Simulation summary

At the harmonic transition-state theory on optB88-vdW//rev-vdW-DF2 level, the reaction Ru(cymene)* + O* → Ru(cyclo[C(C(CH3)2)CHCHC(CH3)CHCH])* + OH* on Ru(0001) (cymene: p-cymene) (remark: the same calculation in rev-vdW-DF2 missed its lab check on barriers; an adsorbate's ring lies on the surface, and has nearly left its metal; the barrier may be too low, as DFT didn't follow the whole path) shows a log10 k_b (s⁻¹ per site, unit coverages) at 300 °C of 5.3. At the harmonic transition-state theory on r2SCAN+rVV10//rev-vdW-DF2 level, the elementary step SiH₄* → SiH₃* + H* on the Si termination of NbSi₂(10-12) at 5.2 nm⁻² I precoverage (supercell area of 1.53 nm²) (remark: the same calculation in rev-vdW-DF2 missed its lab check on clean surfaces' barriers; the layer rearranges into a higher form than its reference, and a lower one may exist; an adsorbed state may be short-lived; the surface itself rearranges) shows a log10 k_b (s⁻¹ per site, unit coverages) at 300 °C of 6.3. According to harmonic transition-state theory on RPBE//rev-vdW-DF2, the reaction Rh(CH2CHCHCH2)(Cp)* + O* → Rh(Cp)* + CH2CHCH(CH2)O* on Rh(100) (remark: the saddle is only one stage's, and another may be higher; a lower path, on which other bonds change too, may exist; DFT didn't follow the whole path) has a log10 k_b (s⁻¹ per site, unit coverages) at 300 °C of -10.6. According to harmonic transition-state theory on rev-vdW-DF2, the reaction Si2H6* → SiH3SiH2* + H* on Ni/Si-terminated NiSi(111) precovered with 0.6 iPr-dad per nm² (1.54 nm² cell, iPr-dad: 1,4-diisopropyl-1,4-diazabutadiene) (remark: this method missed its lab check on clean surfaces' barriers) has a log10 k_b (s⁻¹ per site, unit coverages) at 300 °C of 1.2 and a log10 of the reactive sticking probability at 300 °C, assuming no blocking by the layer of -0.2. At the harmonic transition-state theory on r2SCAN+rVV10//rev-vdW-DF2 level, the surface reaction CH₃CH₂I_ads → CH₂CH₂I_ads + H_ads on Mo(110) with 5.3 × 10¹⁴ cm⁻² of preadsorbed I (supercell area of 1.12 nm²) (remark: the same calculation in rev-vdW-DF2 missed its lab check on clean surfaces' barriers; the layer rearranges into a higher form than its reference, and a lower one may exist; the barrier may be too high, as the path starts above the reactants' lowest state; the saddle is mainly another motion than the bond's breaking; further bonds break past the saddle) shows a log10 k_b (s⁻¹ per site, unit coverages) at 300 °C of 10.9. According to harmonic transition-state theory on RPBE//rev-vdW-DF2, the dissociation of adsorbed O₃ into O₂* and O* on Ir(111) bearing 1.9 hexafluoroacetylacetonate per nm² (1.61 nm² cell, hfac: hexafluoroacetylacetonate) (remark: no saddle, as the path falls straight to the products) has a log10 k_b (s⁻¹ per site, unit coverages) at 300 °C of -5.4 and a log10 of the reactive sticking probability at 300 °C, assuming no blocking by the layer of 0.0. According to harmonic transition-state theory on r2SCAN+rVV10//rev-vdW-DF2, the step in which adsorbed Al(CH₃)₂ClF and adsorbed RuF₄ react to give adsorbed Ru(CH₃)F₄ and adsorbed Al(CH₃)ClF on Al/Ru-terminated RuAl(110) (remark: the same calculation in rev-vdW-DF2 missed its lab check on barriers; only an estimate, as no saddle converged; the slab's lower magnetic state isn't used; further bonds break past the saddle) has a log10 k_b (s⁻¹ per site, unit coverages) at 300 °C of 2.1. At the harmonic transition-state theory on r2SCAN+rVV10//rev-vdW-DF2 level, the reaction Co(EtCp)* + O* → Co(cyclo[C(CHCH3)CHCHCHCH])* + OH* on Co(0001) (remark: the same calculation in rev-vdW-DF2 missed its lab check on barriers; an adsorbate's ring lies on the surface, and has nearly left its metal) shows a log10 k_b (s⁻¹ per site, unit coverages) at 300 °C of 8.4. At the harmonic transition-state theory on optB88-vdW//rev-vdW-DF2 level, bond scission SiHCl₃* → SiHCl₂* + Cl* on Ru/Si-terminated CsCl-structure RuSi(110) bearing 16.5 Ru per nm² (supercell area of 0.97 nm²) (remark: the same calculation in rev-vdW-DF2 missed its lab check on clean surfaces' barriers; the surface itself rearranges; the program warned about an electronic state; an adsorbed state may be short-lived; the saddle is mainly another motion than the bond's breaking; further bonds break past the saddle) shows a log10 k_b (s⁻¹ per site, unit coverages) at 300 °C of -9.7. According to harmonic transition-state theory on optB88-vdW//rev-vdW-DF2, CH₃C* → CH₃* + C* on aluminum/copper-terminated θ-CuAl₂(101) (remark: the same calculation in rev-vdW-DF2 missed its lab check on barriers; the surface itself rearranges; a lower minimum than the products' lies just after the saddle) has a log10 k_b (s⁻¹ per site, unit coverages) at 300 °C of -0.6. According to harmonic transition-state theory on RPBE//rev-vdW-DF2, the reaction Al(C2H5)* → Al* + C2H5* on Al-terminated Al3Ti(110) precovered with 10.7 C per nm² (supercell area of 1.4 nm²) (remark: the surface itself rearranges; the layer rearranges into a lower form than its reference; the layer has a lower arrangement that the search missed; may include a further rebuilding of the surface) has a log10 k_b (s⁻¹ per site, unit coverages) at 300 °C of 5.2.